r²SCAN+rVV10 predicts that LaReB4 (211) (No. 55) has a surface energy σ of 2.34 J m-2.

r²SCAN gives Pt5Ga3 (130) (No. 65) a surface energy σ of 1.34 J m-2.

r²SCAN predicts that SrY2Ge2Te (001) (No. 59) has a surface energy σ of 0.23 J m-2.

r²SCAN predicts that Lu2Zn4HfO4S5 (101) (No. 119) has a surface energy σ of 0.83 J m-2.

r²SCAN predicts that K2MgSn (110) (No. 63) has a surface energy σ of 0.33 J m-2.

r²SCAN predicts that TaNi2Ir (010) (No. 63) (spin polarisation off) has a surface energy σ of 2.59 J m-2.

r²SCAN gives Sr2ZrTiN4 (001) (No. 129) a surface energy σ of 0.79 J m-2.

r²SCAN predicts that Ba2NiPd2PtTl2In2 (100) (No. 6) (spin polarisation off) has a surface energy σ of 0.69 J m-2.

r²SCAN+rVV10 predicts that Ge28Sb3 (40-41) (No. 160) has a surface energy σ of 1.13 J m-2.

vdW-DF-cx predicts that Sc2TaS6 (10-17) (No. 148) has a surface energy σ of 0.35 J m-2.

r²SCAN predicts that FeRhAl2 (213) (No. 139) has a surface energy σ of 2.14 J m-2.

r²SCAN predicts that HfTiSiN4 (211) (No. 91) has a surface energy σ of 1.70 J m-2.

r²SCAN gives cadmium metastannate (10-14) (No. 161) (remark: may be polar) a surface energy σ of 1.49 J m-2.

r²SCAN predicts that Ca8Ta16O31 (001) (No. 6) has a surface energy σ of 1.28 J m-2.

r²SCAN predicts that scandium disilicate (101) (No. 96) has a surface energy σ of 1.22 J m-2.

r²SCAN gives the (01-12) surface of Nb5WOs2 (R-3m) a surface energy σ of 3.18 J m-2.

r²SCAN predicts that the (116) surface of Y2ScPt7P3 (I-4m2) has a surface energy σ of 1.28 J m-2.

r²SCAN gives Sr2PtO4 (101) (No. 55) a surface energy σ of 1.24 J m-2.

r²SCAN predicts that ordered OsGa0.5Al1.5 (110) (No. 5) (remark: may be polar) has a surface energy σ of 2.16 J m-2.

LDA predicts that Ac2Pd6Si (021) (No. 59) has a surface energy σ of 1.37 J m-2.

r²SCAN gives LaNi4Si (010) (No. 65) (spin polarisation off) a surface energy σ of 1.71 J m-2.

r²SCAN+rVV10 predicts that the (310) surface of K2Pb2Te3 (I213) (remark: perhaps lowered by a distortion) has a surface energy σ of 0.37 J m-2.

r²SCAN+rVV10 predicts that W2Be17 (11-20) (No. 166) has a surface energy σ of 2.84 J m-2.

r²SCAN+U gives Ge2MoO6 (310) (No. 60) a surface energy σ of 1.17 J m-2.